Calculated properties

We ran rSCAN on a nanosheet of CuF2 and found that its E_vac − E_CBM is 6.47 eV.
When LaLuY2O6 (Pm, No. 6) is calculated with mBJ, the calculated band gap is 4.92 eV.
We ran MACE-MPA-0 (machine-learned potential) on CaCdCoAs2 (I-4m2, No. 119) and found that its formation energy per atom is -0.27 eV atom⁻¹.
We ran PET-OMat-S (machine-learned potential) on Ti2NiSi (I-4m2, No. 119) and found that its lowest q = 0 optical phonon frequency ν_opt (minus sign if imaginary) is 69.75 1/cm.
When Hf2TiVSi4 (Pmm2) is calculated with PBEsol, the volume per atom is 15.4 Å^3/atom.
When ZrNbCN (R3m, No. 160) (+2% (0001) biaxial strain) is calculated with PBEsol, the volume per atom is 11.8 Å^3/atom.
When KSbP2 (Fd-3m, No. 227) is calculated with SevenNet-l3i5 (machine-learned potential), the VRH shear modulus G is 23.91 GPa, the Young's modulus (Voigt–Reuss–Hill average) is 67.17 GPa, the elastic modulus C11 is 134.5 GPa, the elastic modulus C12 is 108.4 GPa and the elastic modulus C44 is 35.79 GPa.
We ran PBE on RbTlBi2O4 (C2, No. 5) (uniaxial strain ε = -1% along [100]) (remark: doubtful: the k-points may have missed a band edge, or a crossing of bands) and found that its average electron effective mass is 0.68 mₑ.
When a nanosheet of Ga2TeSe (uniaxial Δa/a_0 = +2% at fixed transverse dimensions, with a the shortest lattice vector) is calculated with r2SCAN, the calculated band gap is 1.55 eV.
We ran PET-OMat-S (machine-learned potential) on InGa2Al2Sb5 (R3m) and found that its VRH shear modulus G is 24.77 GPa, its Young's modulus (Voigt–Reuss–Hill average) is 62.23 GPa, its elastic modulus C11 is 79.13 GPa, its elastic modulus C12 is 26.01 GPa, its elastic modulus C13 is 21.06 GPa and its elastic modulus C33 is 88.59 GPa.
We ran LDA on SnPbSi6 (R3m, No. 160) and found that its elastic modulus C44 is 36.73 GPa, its ν_VRH is 0.265, its longitudinal sound velocity v_l (polycrystalline) is 5.386 km/s, its aggregate shear-wave velocity V_S is 3.046 km/s and its Debye temperature from elastic constants is 352.8 K.
When SrAl2HfO6 (R32, No. 155) is calculated with HSE06, the calculated smallest direct gap is 5.416 eV.